Calculated properties

An O atom (bonded to 1 In and 2 Ga; 3.61 Å from the defect) at an O vacancy holding one H (charge -1; as H on metal; the missing O was bonded to 3 Ga; nearest metals Ga at 1.9 Å, Ga at 2.4 Å, Ga at 2.5 Å, Ga at 2.7 Å and Zn at 3.4 Å) in amorphous InGaZnO₄ cooled from the melt at 3 K/ps was studied in r²SCAN (remark: such values missed their lab check; a learned potential made the glass; it may ionize in a larger cell; metals trap two of the electrons, and in HSE06 such forms are almost never as stable as charge +1), where its ¹⁷O quadrupole coupling constant (C_Q) equals 6.15 MHz and its EFG asymmetry parameter η equals 0.28.